Calculated properties

Compound & Space group & Functional & Formation energy [eV atom⁻¹] \\
\hline
Y4AsSb3 & Cmmm & PBEsol & -1.27 \\